OH-terminated amorphous SiO2 (4.1 OH nm⁻²), reaction O-H* + Hf(MeCp)2Me2 → O-Hf(MeCp)2Me* + CH4 (Hf(MeCp)2Me2 = dimethylbis(methylcyclopentadienyl)hafnium), A = 1.45 nm², P = 10 Pa by transition-state theory on HSE06-D3(BJ)//r2SCAN+rVV10 (remark: not checked against measurements; one patch of a glass that a learned potential made; the slab has a lower form) → EA (Arrhenius) for volatile product desorption at 250 °C 0.08 eV, log10(k_des/s⁻¹) of the gaseous product at 250 °C 12.2